r2SCAN run on HfZr3N2 (hafnium zirconium nitride) (No. 164) finished: states at Fermi level with spin-orbit coupling = 0.70 per eV per atom, cohesive energy with spin-orbit coupling = 6.74 eV/atom
r2SCAN run on Pt3AgP (platinum silver phosphide) (No. 12) finished: mean Bader charge (Pt) = -0.26 e, mean Bader charge (Ag) = 0.28 e, mean Bader charge (P) = 0.48 e
r2SCAN run on YSc2AgN (yttrium scandium silver nitride) (No. 123) finished: volume = 18.8 Å³ per atom
r2SCAN run on ScTa3Ru4 (Pmmm) finished: mean Bader charge (Sc) = 1.54 e, mean Bader charge (Ta) = 1.19 e, mean Bader charge (Ru) = -1.28 e
r2SCAN run on PdGe2 (Cmce) finished: field gradient Vzz (Pd) = -3.10 ×10²¹ V/m², field gradient's asymmetry (Pd) = 0.19, quadrupole coupling size (Pd) = 49.4 MHz, highest NQR line (Pd) = 14.7 MHz
r2SCAN run on Ti2Fe12P7 (titanium iron phosphide) (No. 174) finished: elastic constant (C11) = 337 GPa, elastic constant (C12) = 111 GPa, elastic constant (C13) = 110 GPa, elastic constant (C33) = 287 GPa, elastic constant (C44) = 123 GPa
r2SCAN run on ZnNiCr4S8 (zinc nickel chromium sulfide) (No. 216) (remark: elastically unstable) finished: elastic constant (C11) = 107 GPa, elastic constant (C12) = 85.3 GPa, elastic constant (C44) = 34.7 GPa
r²SCAN shifted to the HSE06 gap run on SrSi(AsO4)2 (No. 12) finished: refractive index at 589 nm (at 5° from a) = 1.72, refractive index at 589 nm (along b) = 1.73, refractive index at 589 nm (nearly perpendicular to the ab plane) = 1.77
r2SCAN run on intermetallic LaYCoCu (No. 38) finished: site moments (La) = -0.15 μB, site moments (Y) = -0.15 μB, site moments (Co) = 1.40 μB
r2SCAN run on La2W2O9 (lanthanum tungsten oxide) (No. 2) finished: electron density of states mass = 5.0 m_e, effective density of conduction states at 300 K = 2.8e+20 per cm³, distance to the next conduction band = 0.31 eV, hole mass = 3.7 m_e, hole density of states mass = 4.3 m_e, effective density of valence states at 300 K = 2.3e+20 per cm³
r2SCAN run on intermetallic CaPdAuSn (No. 216) finished: mean Bader basin volume (Ca) = 12.2 Å³, mean Bader basin volume (Pd) = 21.9 Å³, mean Bader basin volume (Au) = 24.9 Å³, mean Bader basin volume (Sn) = 21.7 Å³
r2SCAN run on intermetallic Ag8AuIn2 (No. 12) finished: colour CIELAB (L*) = 91, colour CIELAB (a*) = -2, colour CIELAB (b*) = 6, colour CIELAB (C*) = 6
r2SCAN run on KAsF6 (R-3m) finished: distance to the next valence band = 0.33 eV
r2SCAN run on PrBi2O4Cl (No. 123) finished: mean Bader charge (Pr) = 2.26 e, mean Bader charge (Bi) = 1.89 e, mean Bader charge (O) = -1.32 e, mean Bader charge (Cl) = -0.78 e
r²SCAN+rVV10 run on Ba3LaS4 (barium lanthanum sulfide) (No. 65) finished: absorption of a small sphere in water (400 to 700 nm) = 1.6 μm²/μm³, absorption of a small sphere in water (700 to 1350 nm) = 23 μm²/μm³
r2SCAN run on Y3FeAlS7 (yttrium iron aluminum sulfide) (No. 173) finished: distance to the next valence band of its spin = 0.80 eV